Calculated properties

Cr segregated at the Σ3 (111)[11̄0] symmetric tilt grain boundary in fcc Cu (one segregated atom for every 0.66 nm² of boundary) was studied in RPBE (remark: the same calculation in r2SCAN missed its lab check), where its segregation energy from a substitutional site in bulk Cu (negative if bound) (most stable site) equals 0.03 eV.